Computed values

crystal & case & theory & remark & average bond length for the stretching mode [angstrom] \\
\hline
clean Ru(0001) surface & band of the C-C stretch of CH bonded to two C and Ru (the 3rd highest in wavenumber of 5 such; one mode per cell) at the reacting site after the step RuCp2 → Ru(C5H5)* + C5H5*, cell area 1.0 nm² & rev-vdW-DF2 & the product may have lower forms & 1.431 \\